PdCo2Pt5Ni2 (P2/m) | HSE (remark: doubtful) | volume per atom: 14.2 Å³/atom